DFT results

tetragonal HfZr₂Ti₂N₅ (space group I4mm) / r²SCAN+SOC / density of states within about 0.4 eV of the Fermi level 0.399 states/eV per atom
cubic AgAu₃GeSb₃ (space group Pm-3m) / vdW-DF-C09 / density of states within about 0.4 eV of the Fermi level 0.465 states/eV per atom
tetragonal Y₂Pd₅Ag (space group I4/mmm), Y_Ag⁰, cell size N_atoms = 32 / MS-PBEl / density of states within about 0.4 eV of the Fermi level 0.265 states/eV per atom
trigonal niobium subcarbide (Nb₂C) (space group P-3m1) / r2SCAN / density of states within about 0.4 eV of the Fermi level 0.441 states/eV per atom
A15 Nb₃Pt / OFR2 / density of states within about 0.4 eV of the Fermi level 1.115 states/eV per atom
Nb₂AlC MAX phase, Ru_Al, site fraction 1/8 / HSE12s / density of states within about 0.4 eV of the Fermi level 0.369 states/eV per atom
cubic NbNi₅ (space group F-43m), Ni_Nb⁰, cell size N_atoms = 24 / r2SCAN / density of states within about 0.4 eV of the Fermi level 1.035 states/eV per atom / spin polarisation near the Fermi level -37.60 % / net spin moment of the cell 6.82 μB / largest spin moment on one atom 1.014 μB
VCu2 (space group Cmcm) / OFR2 / density of states within about 0.4 eV of the Fermi level 0.826 states/eV per atom
tetragonal Pd₉AuIn₂ (space group P4/mmm), V_Pd⁰ (site 2 of 4), cell size N_atoms = 24 / PBEsol / density of states within about 0.4 eV of the Fermi level 0.802 states/eV per atom
Ti6Al2N (space group P-3m1) / r²SCAN+SOC / density of states within about 0.4 eV of the Fermi level 0.902 states/eV per atom
tetragonal Ba₂AgGa₄Ge₃ (space group P-4m2), V_Ba⁰, cell size N_atoms = 30 / r2SCAN / density of states within about 0.4 eV of the Fermi level 0.326 states/eV per atom
trigonal Ba₂Ag (space group P31m), V_Ag⁰ (site 1 of 2), cell size N_atoms = 27 / r2SCAN / density of states within about 0.4 eV of the Fermi level 1.086 states/eV per atom
hexagonal Co₂Al₅ (space group P6₃/mmc), Co_Al⁰ (next to 8 Al and 4 Co), cell size N_atoms = 28 / PBEsol / density of states within about 0.4 eV of the Fermi level 0.498 states/eV per atom / spin polarisation near the Fermi level -14.51 % / net spin moment of the cell 1.609 μB / largest spin moment on one atom 0.972 μB
hexagonal CaPd₂Ga₃ (space group P6/mmm), Ta_Ca, site fraction 1/6 / BEEF-vdW / density of states within about 0.4 eV of the Fermi level 0.406 states/eV per atom
α-Sr2VO4 (space group I4/mmm), P substituting for O (next to 1 V), 1 in 20 / PBEsol / density of states within about 0.4 eV of the Fermi level 0.346 states/eV per atom / spin polarisation near the Fermi level 44.36 % / net spin moment of the cell 2.355 μB / largest spin moment on one atom 0.444 μB
tetragonal Co₃Pd (space group I4/mmm), Cu_Co (site 2 of 2), x_Cu = 4.17% / PBEsol / density of states within about 0.4 eV of the Fermi level 1.053 states/eV per atom / spin polarisation near the Fermi level -68.82 % / net spin moment of the cell 42.48 μB / largest spin moment on one atom 1.803 μB
monoclinic CrMnRu₂ (space group C2/m) / BEEF-vdW / density of states within about 0.4 eV of the Fermi level 1.122 states/eV per atom / spin polarisation near the Fermi level 66.78 % / largest spin moment on one atom 3.019 μB
trigonal CuAl₅ (space group P-3m1) / PBEsol / density of states within about 0.4 eV of the Fermi level 0.398 states/eV per atom
V (space group Im-3m) / r2SCAN / density of states within about 0.4 eV of the Fermi level 1.598 states/eV per atom
cubic Cu₃AlTe₄ (space group P-43m), Sn_Al, site fraction 1/4 / LDA / density of states within about 0.4 eV of the Fermi level 0.501 states/eV per atom
tetragonal Ir₃Rh₂ (space group I4/mmm) / HSE06 / density of states within about 0.4 eV of the Fermi level 0.824 states/eV per atom
Y2RuFe3 (space group P63/mmc) / PBEsol / density of states within about 0.4 eV of the Fermi level 1.075 states/eV per atom / spin polarisation near the Fermi level -18.16 % / largest spin moment on one atom 1.739 μB
SrPtZn (space group Pnma), Ga substituting for Pt, 1 in 8 / r2SCAN / density of states within about 0.4 eV of the Fermi level 0.422 states/eV per atom
monoclinic SrNiSn₂ (space group P2₁/m) / SOGGA11 / density of states within about 0.4 eV of the Fermi level 0.494 states/eV per atom